DFT results

wurtzite ZnS containing 33.3 at.% magnesium relative to total cations, stress-free, one quasi-random Zn32Mg16S48 cell, lowest unconstrained path found for polarization reversal in 48 formula units
functional: HSE06 on r2SCAN+rVV10 geometries
remark: not checked against measurements
polarization reversal barrier: 62.9 meV per formula unit

MeOH adsorbed on bare tetragonal SrTiO3(001), TiO2-ended, coverage 0.83 per nm², intact
functional: HSE06-D3//r2SCAN+rVV10
remark: the real surface's reconstruction is left out
ΔE_ads (negative means binding): -1.12 eV

cubic ruthenium aluminide (RuAl) (Pm-3m, #221), Rh impurity, rich limits set by the pure elements or spontaneous vacancies, ignoring other compounds
functional: RPBE on r2SCAN geometries
remark: the same calculation in r2SCAN missed its lab check
activation energy for Ru-vacancy-mediated diffusion at equilibrium under Ru-rich conditions, referenced to the most stable site: 3.66 eV
equilibrium activation energy Q for diffusion via Ru vacancies in the Al-rich limit, measured from its lowest-energy site: 2.39 eV

water-induced Si–Si bond scission in the SiH(SiH3)2-SiH3 cluster model of silicon in aqueous solution, no further explicit waters, etchant at 1 mol/L, direct path with no adduct
functional: r2SCAN-D4/SMD//B3LYP-D4
remark: this method missed its lab check
ΔG‡(25 °C, largest rise from reactants or any earlier minimum): 179.9 kJ/mol
log10 of the reaction rate per bond in 1/s from the Eyring equation for pure water at 25 °C: -18.7